DFT results

According to PET-MAD-S 1.6 (machine-learned potential), trigonal Nb<sub>3</sub>CN<sub>2</sub> (P-3m1) (+2.4% biaxial strain in the (0001) plane) has a volume per atom of 11.3 Å^3/atom.